DFT results

compound; space group; functional; ρ [g/cm3]; energy relative to competing phases [meV per atom]; cohesive energy of the solid [eV per atom]; electronic density of states at the Fermi level N(EF) [per eV per atom]
Bi1 Sb2 Sc3; Cmcm; r2SCAN; 6.13; 6; 4.27; 0.19